First-principles data

[HSE06 + spin-orbit coupling] GaAs1−xPx (x = 0.3125)–Al0.1875Ga0.8125As0.1875P0.8125 heterointerface, (001) orientation, at the in-plane lattice constant of GaAs: conduction band step from GaAs0.6875P0.3125 to Al0.1875Ga0.8125As0.1875P0.8125 = -0.0899 eV, valence band step from Al0.1875Ga0.8125As0.1875P0.8125 to GaAs0.6875P0.3125 = 0.248 eV, calculated energy gap of GaAs0.6875P0.3125 = 1.55 eV, calculated energy gap of Al0.1875Ga0.8125As0.1875P0.8125 = 1.71 eV
[r2SCAN+rVV10] cubic ScB12(100) on top of rhombohedral Sb(0001): ideal work of separation = 0.966 J/m2, shortest nearest-neighbor distance across the interface = 2.21 Å, contact potential difference = 0.779 eV
[r2SCAN+rVV10] orthorhombic Cu3Sn(100) on top of hexagonal LaZn5(0001), fit 2: ideal work of separation = 2.54 J/m2, shortest nearest-neighbor distance across the interface = 2.49 Å, contact potential difference = 0.0495 eV
[r2SCAN+rVV10] Ni(111)/Ga2O3(11−20) (corundum type): equilibrium interface separation d_eq = 1.57 Å
[r2SCAN+rVV10 with HSE06 band edges] P63mc MgTe(10-10) on R-3c Al2O3(01-12): valence band step from Al2O3 to MgTe = 3.23 eV, conduction band step from Al2O3 to MgTe = -1.85 eV
[r2SCAN+rVV10 with HSE06 band edges] monoclinic MgGeO3(110)/orthorhombic Bi2TeO6(111) heterostructure: valence band step from Bi2TeO6 to MgGeO3 = -0.571 eV, conduction band step from Bi2TeO6 to MgGeO3 = 1.05 eV
[r2SCAN+rVV10] hexagonal Y5Ge3(10-10) on top of trigonal BaMg2P2(10-11) (remark: this method failed a lab check: work of separation): ideal work of separation = 1.40 J/m2
[r2SCAN+rVV10] hexagonal Hf3Al3C5(0001) on top of hexagonal CdS(10-10) (remark: this method failed a lab check: work of separation): ideal work of separation = 1.64 J/m2